Formula & Symmetry & Case & Functional & Remark & Mean density of states in a window of roughly ±0.2 eV centred on EF [states/eV per atom] \\
\hline
rhombohedral FeNiAs4(11-20) surface & R-3m, No. 166 & 4.1 Å film & DFT (PBEsol) & doubtful & 0.791 \\
CoPdGeSi & P21 & (001) surface, 4.7 Å film & DFT (PBE) & - & 0.791 \\
L12 ZrIr3(1 1 1) surface & - & 11.5 Å film & DFT (PBE) & - & 1.021 \\
tetragonal WNi(1 1 0) surface & P4/mmm, No. 123 & 7.5 Å film & r2SCAN meta-GGA & - & 0.899 \\